DFT results

As2B3Sb (space group Imm2), under biaxial strain of +2.4% in the (010) plane, other dimensions fixed / r2SCANh / calculated band gap 1.57 eV
3R β-CCuNS, [11-20] axis strained by +2%, remaining dimensions unchanged / DFT-r2SCAN / calculated band gap 2.42 eV; vs observed: CCuNS (β, R3m): optical gap = 3.6 eV (p-type, absorption edge at 345 nm, diffuse reflectance)
Bi4S3SeTe2 (space group Pm) / r2SCAN+D3(BJ) / calculated band gap 1.29 eV
AgScYZn (space group P4mm) / SCAN+rVV10 / calculated band gap 0.00 eV
LuVN2 (space group P63/mmc) / DFT-PBEsol / calculated band gap 0.00 eV
ordered Mg0.4Zn0.6O (space group I-4m2), -3% (001) biaxial strain / DFT-HSE06 / calculated band gap 3.09 eV; vs observed: Mg0.4Zn0.6O (alloy, wurtzite, P63mc): optical gap = 4.35 eV (film, 298 K, direct-gap plot, excitonic edge, barrier layer, optical transmittance)
wurtzite BP (space group P63mc), -2% (0001) biaxial strain / DFT-PBEsol / calculated band gap 0.52 eV; vs observed: unstrained BP (F-43m): band gap = 2.0 eV (298 K)
BrClHNa (space group Cm), +0.75% (100) biaxial strain / DFT-HSE06 / calculated band gap 5.67 eV